| Formula | Space group | Theory | Remark | Result |
|---|---|---|---|---|
| cesium tetrafluoromanganate(II) | #69 | LDA | doubtful: it includes the strain energy of another functional's geometry | formation energy -2.79 eV per atom |
| BiGaCo$_2$Nb$_2$ | #122 | HSE06 | - | density 9.709 g/cm³; mean distance to the nearest neighbour 2.461 Å; lattice constant a 5.846 Å; lattice constant c 11.66 Å; mean distance from the Bi site to its 4 nearest neighbours 2.568 Å |
| Zr$_4$HgC$_2$Bi | #187 | MACE-MPA-0 (machine-learned potential) | - | elastic constant C44 55.77 GPa; Poisson's ratio (Hill average) 0.296; longitudinal speed of sound in a polycrystal 4.739 km/s; transverse speed of sound in a polycrystal 2.553 km/s; elastic Debye temperature 321.4 K |
| Hf3SSeTe4 | P3m1 | rev-vdW-DF2 | - | formation energy -1.04 eV per atom |